First-principles data

- Zr₃NbN₃ (Cmcm): r²SCAN minimum niobium–nitrogen bond distance d_min 2.15 angstrom, minimum zirconium–nitrogen bond distance d_min 2.23 angstrom
- double perovskite Sr₂YbRuO₆: r²SCAN minimum ruthenium–oxygen bond distance d_min 1.95 angstrom, minimum ytterbium–oxygen bond distance d_min 2.18 angstrom, minimum strontium–oxygen bond distance d_min 2.54 angstrom
- Zr₃Al₄C₆ (R3̄m): r²SCAN minimum aluminum–carbon bond distance d_min 1.94 angstrom, minimum zirconium–carbon bond distance d_min 2.35 angstrom
- Li₂CdPuCl₈ (P2/m): r2SCAN+U minimum lithium–chlorine bond distance d_min 2.45 angstrom, minimum cadmium–chlorine bond distance d_min 2.52 angstrom, minimum plutonium–chlorine bond distance d_min 2.58 angstrom
- Sr₂Zn₃In₄Sn (P4̄m2): r²SCAN minimum zinc–indium bond distance d_min 2.63 angstrom, minimum indium–tin bond distance d_min 2.89 angstrom, minimum strontium–zinc bond distance d_min 3.49 angstrom
- RbIn₂Sn₂Cl₇ (Imm2): r2SCAN+rVV10 minimum tin–chlorine bond distance d_min 2.54 angstrom, minimum indium–chlorine bond distance d_min 2.82 angstrom, minimum rubidium–chlorine bond distance d_min 3.48 angstrom
- U₃Fe₂C₅ (I4/mmm): r²SCAN shortest C–C bond length 1.46 angstrom, minimum iron–carbon bond distance d_min 2.19 angstrom, minimum uranium–carbon bond distance d_min 2.33 angstrom
- Cs₂FeCl₅ (P2₁/c): r2SCAN+U+rVV10 minimum iron–chlorine bond distance d_min 2.19 angstrom, minimum cesium–chlorine bond distance d_min 3.28 angstrom
- K₂CeCu₂Se₄ (C2/m): r2SCAN+rVV10 minimum copper–selenium bond distance d_min 2.44 angstrom, minimum cerium–selenium bond distance d_min 2.85 angstrom, minimum potassium–selenium bond distance d_min 3.27 angstrom
- La2RuIr3Ga4 (P-4m2): r²SCAN minimum iridium–gallium bond distance d_min 2.49 angstrom, minimum ruthenium–gallium bond distance d_min 2.49 angstrom, minimum lanthanum–ruthenium bond distance d_min 3.18 angstrom
- Ca₂Ni₆SiC (R3̄m): r²SCAN minimum nickel–carbon bond distance d_min 1.89 angstrom, minimum nickel–silicon bond distance d_min 2.33 angstrom, minimum calcium–nickel bond distance d_min 2.85 angstrom
- BaIn4F12 (Im-3m): r²SCAN minimum indium–fluorine bond distance d_min 2.17 angstrom, minimum barium–fluorine bond distance d_min 2.84 angstrom